Computed values

Hf₃C₂N (Immm) | PBEsol+SOC | temperature coefficient of resistance (TCR) at 300 K: 0.48 % per K | 77 K resistivity: 1.0 μΩ·cm | 8 nm wire resistivity at 300 K along the best of three axes: 17 μΩ·cm | 300 K current-weighted mean free path of conduction electrons: 13 nm | Drude momentum relaxation time at 300 K: 14 fs | Wiedemann–Franz estimate of κe at T = 300 K: 66 W/m·K
WRh₃ (P6₃/mmc) | r2SCAN | temperature coefficient of resistance (TCR) at 300 K: 0.37 % per K | 77 K resistivity: 2.7 μΩ·cm | 8 nm wire resistivity at 300 K along the best of three axes: 25 μΩ·cm | 300 K current-weighted mean free path of conduction electrons: 6.5 nm | Drude momentum relaxation time at 300 K: 11 fs | Wiedemann–Franz estimate of κe at T = 300 K: 34 W/m·K
ZrSnTe (P4/nmm) | r2SCAN | temperature coefficient of resistance (TCR) at 300 K: 0.36 % per K | 77 K resistivity: 5.3 μΩ·cm | 8 nm wire resistivity at 300 K along the best of three axes: 66 μΩ·cm | 300 K current-weighted mean free path of conduction electrons: 14 nm | Drude momentum relaxation time at 300 K: 32 fs | Wiedemann–Franz estimate of κe at T = 300 K: 23 W/m·K
orthorhombic Pd₂Sn | PBEsol+SOC | temperature coefficient of resistance (TCR) at 300 K: 0.34 % per K | 77 K resistivity: 4.2 μΩ·cm | 8 nm wire resistivity at 300 K along the best of three axes: 31 μΩ·cm | 300 K current-weighted mean free path of conduction electrons: 7.9 nm | Drude momentum relaxation time at 300 K: 11 fs | Wiedemann–Franz estimate of κe at T = 300 K: 36 W/m·K
Ti₄C₃N (R-3m) | r2SCAN | temperature coefficient of resistance (TCR) at 300 K: 0.52 % per K | 77 K resistivity: 0.58 μΩ·cm | 8 nm wire resistivity at 300 K along the best of three axes: 30 μΩ·cm | 300 K current-weighted mean free path of conduction electrons: 13 nm | Drude momentum relaxation time at 300 K: 18 fs | Wiedemann–Franz estimate of κe at T = 300 K: 53 W/m·K
tetragonal diplatinum silicide | r2SCAN | temperature coefficient of resistance (TCR) at 300 K: 0.36 % per K | 77 K resistivity: 0.79 μΩ·cm | 8 nm wire resistivity at 300 K along the best of three axes: 11 μΩ·cm | 300 K current-weighted mean free path of conduction electrons: 36 nm | Drude momentum relaxation time at 300 K: 21 fs | Wiedemann–Franz estimate of κe at T = 300 K: 170 W/m·K
B2 ScZn | r2SCAN | temperature coefficient of resistance (TCR) at 300 K: 0.36 % per K | 77 K resistivity: 3.2 μΩ·cm | 8 nm wire resistivity at 300 K along the best of three axes: 31 μΩ·cm | 300 K current-weighted mean free path of conduction electrons: 5.5 nm | Drude momentum relaxation time at 300 K: 11 fs | Wiedemann–Franz estimate of κe at T = 300 K: 36 W/m·K
Y₃In₅ (Cmcm) | r2SCAN | temperature coefficient of resistance (TCR) at 300 K: 0.35 % per K | 77 K resistivity: 8.9 μΩ·cm | 8 nm wire resistivity at 300 K along the best of three axes: 64 μΩ·cm | 300 K current-weighted mean free path of conduction electrons: 5.8 nm | Drude momentum relaxation time at 300 K: 11 fs | Wiedemann–Franz estimate of κe at T = 300 K: 16 W/m·K
YNi₆Si₄ (P-6m2) | r2SCAN | temperature coefficient of resistance (TCR) at 300 K: 0.39 % per K | 77 K resistivity: 2.9 μΩ·cm | 8 nm wire resistivity at 300 K along the best of three axes: 25 μΩ·cm | 300 K current-weighted mean free path of conduction electrons: 7.8 nm | Drude momentum relaxation time at 300 K: 16 fs | Wiedemann–Franz estimate of κe at T = 300 K: 30 W/m·K
Sc4HfN4 (R-3m) | r2SCAN | temperature coefficient of resistance (TCR) at 300 K: 0.47 % per K | 77 K resistivity: 1.5 μΩ·cm | 8 nm wire resistivity at 300 K along the best of three axes: 33 μΩ·cm | 300 K current-weighted mean free path of conduction electrons: 6.4 nm | Drude momentum relaxation time at 300 K: 13 fs | Wiedemann–Franz estimate of κe at T = 300 K: 26 W/m·K
TiNb₃Ga₂C₂ (P3m1) | r2SCAN | temperature coefficient of resistance (TCR) at 300 K: 0.40 % per K | 77 K resistivity: 3.8 μΩ·cm | 8 nm wire resistivity at 300 K along the best of three axes: 38 μΩ·cm | 300 K current-weighted mean free path of conduction electrons: 6.4 nm | Drude momentum relaxation time at 300 K: 13 fs | Wiedemann–Franz estimate of κe at T = 300 K: 23 W/m·K
NiAs-type nickel polonide | r2SCAN | temperature coefficient of resistance (TCR) at 300 K: 0.35 % per K | 77 K resistivity: 2.7 μΩ·cm | 8 nm wire resistivity at 300 K along the best of three axes: 24 μΩ·cm | 300 K current-weighted mean free path of conduction electrons: 7.2 nm | Drude momentum relaxation time at 300 K: 8.9 fs | Wiedemann–Franz estimate of κe at T = 300 K: 53 W/m·K
Ta₅Mo₄Mn (P4/mmm) | r2SCAN | temperature coefficient of resistance (TCR) at 300 K: 0.37 % per K | 77 K resistivity: 0.71 μΩ·cm | 8 nm wire resistivity at 300 K along the best of three axes: 14 μΩ·cm | 300 K current-weighted mean free path of conduction electrons: 16 nm | Drude momentum relaxation time at 300 K: 20 fs | Wiedemann–Franz estimate of κe at T = 300 K: 130 W/m·K
LaPd₅ (P6/mmm) | r2SCAN | temperature coefficient of resistance (TCR) at 300 K: 0.34 % per K | 77 K resistivity: 10 μΩ·cm | 8 nm wire resistivity at 300 K along the best of three axes: 50 μΩ·cm | 300 K current-weighted mean free path of conduction electrons: 3.4 nm | Drude momentum relaxation time at 300 K: 6.3 fs | Wiedemann–Franz estimate of κe at T = 300 K: 15 W/m·K
Er₄Sb₃ (I-43d) | r2SCAN | temperature coefficient of resistance (TCR) at 300 K: 0.34 % per K | 77 K resistivity: 25 μΩ·cm | 8 nm wire resistivity at 300 K along the best of three axes: 140 μΩ·cm | 300 K current-weighted mean free path of conduction electrons: 2.1 nm | Drude momentum relaxation time at 300 K: 7.1 fs | Wiedemann–Franz estimate of κe at T = 300 K: 6.1 W/m·K
Sr2Sn2AsP (P4mm) | r2SCAN | temperature coefficient of resistance (TCR) at 300 K: 0.34 % per K | 77 K resistivity: 12 μΩ·cm | 8 nm wire resistivity at 300 K along the best of three axes: 64 μΩ·cm | 300 K current-weighted mean free path of conduction electrons: 5.2 nm | Drude momentum relaxation time at 300 K: 5.6 fs | Wiedemann–Franz estimate of κe at T = 300 K: 14 W/m·K
LaPdTl (P-62m) | PBEsol+SOC | temperature coefficient of resistance (TCR) at 300 K: 0.34 % per K | 77 K resistivity: 17 μΩ·cm | 8 nm wire resistivity at 300 K along the best of three axes: 66 μΩ·cm | 300 K current-weighted mean free path of conduction electrons: 3.2 nm | Drude momentum relaxation time at 300 K: 7.4 fs | Wiedemann–Franz estimate of κe at T = 300 K: 9.1 W/m·K
Sr₄RhZn₃ (Pmm2) | r2SCAN | temperature coefficient of resistance (TCR) at 300 K: 0.34 % per K | 77 K resistivity: 9.1 μΩ·cm | 8 nm wire resistivity at 300 K along the best of three axes: 32 μΩ·cm | 300 K current-weighted mean free path of conduction electrons: 5.8 nm | Drude momentum relaxation time at 300 K: 11 fs | Wiedemann–Franz estimate of κe at T = 300 K: 17 W/m·K
Sc5Co4Si10 (P4/mbm) | PBEsol | temperature coefficient of resistance (TCR) at 300 K: 0.38 % per K | 77 K resistivity: 9.6 μΩ·cm | 8 nm wire resistivity at 300 K along the best of three axes: 40 μΩ·cm | 300 K current-weighted mean free path of conduction electrons: 3.2 nm | Drude momentum relaxation time at 300 K: 8.1 fs | Wiedemann–Franz estimate of κe at T = 300 K: 10 W/m·K
Er₃Cu₄Si₄ (Immm) | r2SCAN | temperature coefficient of resistance (TCR) at 300 K: 0.38 % per K | 77 K resistivity: 2.8 μΩ·cm | 8 nm wire resistivity at 300 K along the best of three axes: 30 μΩ·cm | 300 K current-weighted mean free path of conduction electrons: 16 nm | Drude momentum relaxation time at 300 K: 24 fs | Wiedemann–Franz estimate of κe at T = 300 K: 37 W/m·K
SrMgPd (Pnma) | r2SCAN | temperature coefficient of resistance (TCR) at 300 K: 0.35 % per K | 77 K resistivity: 2.5 μΩ·cm | 8 nm wire resistivity at 300 K along the best of three axes: 23 μΩ·cm | 300 K current-weighted mean free path of conduction electrons: 15 nm | Drude momentum relaxation time at 300 K: 23 fs | Wiedemann–Franz estimate of κe at T = 300 K: 53 W/m·K
Ca3Ir4Si4 (I-43m) | PBEsol+SOC | temperature coefficient of resistance (TCR) at 300 K: 0.38 % per K | 77 K resistivity: 21 μΩ·cm | 8 nm wire resistivity at 300 K along the best of three axes: 190 μΩ·cm | 300 K current-weighted mean free path of conduction electrons: 3.5 nm | Drude momentum relaxation time at 300 K: 9.0 fs | Wiedemann–Franz estimate of κe at T = 300 K: 5.1 W/m·K
CaGa2Al2 (I4/mmm) | r2SCAN | temperature coefficient of resistance (TCR) at 300 K: 0.37 % per K | 77 K resistivity: 4.0 μΩ·cm | 8 nm wire resistivity at 300 K along the best of three axes: 34 μΩ·cm | 300 K current-weighted mean free path of conduction electrons: 8.3 nm | Drude momentum relaxation time at 300 K: 9.2 fs | Wiedemann–Franz estimate of κe at T = 300 K: 30 W/m·K
Mg₅In₂ (Ibam) | r2SCAN | temperature coefficient of resistance (TCR) at 300 K: 0.36 % per K | 77 K resistivity: 2.8 μΩ·cm | 8 nm wire resistivity at 300 K along the best of three axes: 31 μΩ·cm | 300 K current-weighted mean free path of conduction electrons: 11 nm | Drude momentum relaxation time at 300 K: 11 fs | Wiedemann–Franz estimate of κe at T = 300 K: 47 W/m·K